r2SCAN run on LiPd2Ag3 in Cmmm, (110) surface finished: work function = 3.72 eV
r2SCAN run on B4 Co5 Sc2(1 1 1) in Pbam, orthorhombic finished: work function = 3.56 eV
r2SCAN run on α-titanium(III) oxide(11-23) finished: work function = 2.94 eV [measured: Ti2O3 (R-3c): work function 3.9 eV (single crystal, (10-12) face, UHV cleaved)]
PBEsol run on C2 Mo5(0 0 1) in C2/c, monoclinic finished: work function = 4.12 eV
r2SCAN+rVV10 run on NiAs-type TiAs in P63/mmc, (10-10) surface finished: work function = 4.75 eV
r2SCAN run on In1 La2 Te1(0 0 1) in P4/mmm, tetragonal finished: work function = 4.28 eV
r2SCAN+rVV10 run on Ca2 Gd1 O3(0 1 0) in Immm, orthorhombic finished: work function = 3.15 eV
r2SCAN run on Au6 In1 Mg3(0 0 1) in P2₁/m, monoclinic finished: work function = 4.29 eV
r2SCAN run on Co1 Zn3(2 1 3) in I4/mmm, tetragonal finished: work function = 4.38 eV
r2SCAN run on B4 Fe2 Mo1(0 1 5) in Immm, orthorhombic finished: work function = 4.66 eV
r2SCAN run on C2 Hf1 Ta2(1 0 3) in Immm, orthorhombic finished: work function = 3.88 eV
r2SCAN run on Ag2 Mg1 Pd5(1 1 2) in I4/mmm, tetragonal finished: work function = 4.59 eV
r2SCAN run on Al1 Co4(2 3 1) in I4/m, tetragonal finished: work function = 4.70 eV
r2SCAN run on PuGa3 in P63/mmc, (10-11) surface finished: work function = 3.98 eV
r2SCAN run on Ru2 Si1(0 0 1) in Pnma, orthorhombic finished: work function = 4.62 eV
r2SCAN run on tetragonal BaNi2As2 in I4/mmm, (102) surface, no spin finished: work function = 3.78 eV
r2SCAN run on Ti5Rh6Al in Immm, (112) surface finished: work function = 3.97 eV
r2SCAN run on In1 La1 Sr1(11-24) in P6₃/mmc, hexagonal finished: work function = 2.81 eV
PBEsol run on As1 Te1 Ti1(0 1 1) in Immm, orthorhombic finished: work function = 4.83 eV
r2SCAN run on Nb2Ga3Al3 in P-4m2, (111) surface finished: work function = 4.23 eV
r2SCAN run on B3 Fe1 Mo4(3 1 0) in I4/mcm, tetragonal finished: work function = 4.38 eV
r2SCAN run on La2Ni3Ir in R-3m, (21-31) surface, no spin finished: work function = 2.74 eV